Computed values

α-cristobalite SiO<sub>2</sub>(101) surface with 4.9 single silanol groups per nm², O atom (in Cl3HOW; bonded to H and W) of the adsorbed product of the step O-WCl4* + H2O → O-WCl3(OH)* + HCl (earlier: WCl5 binds at O-H and loses Cl as HCl), coverage 0.61 per nm²
functional: r²SCAN on r²SCAN+rVV10 geometries
remark: the product may have lower forms; less sure, as electrons probably drifted into a level that the hole pulls down
final-state partial charge on O from Bader analysis, including the charge of the core hole: -0.73 e
ΔN<sub>Bader</sub> of the adsorbate (core-hole state minus ground state, overestimates charge transfer): 0.23

amorphous HfO2 with 6.7 OH per nm², O atom (bonded to N) of intact adsorbed N2O, coverage 0.84 per nm²
functional: r²SCAN on r²SCAN+rVV10 geometries
remark: one small patch, and a learned potential made the glass; less sure, as electrons probably drifted into a level that the hole pulls down
final-state partial charge on O from Bader analysis, including the charge of the core hole: -0.24 e
ΔN<sub>Bader</sub> of the adsorbate (core-hole state minus ground state, overestimates charge transfer): 0.26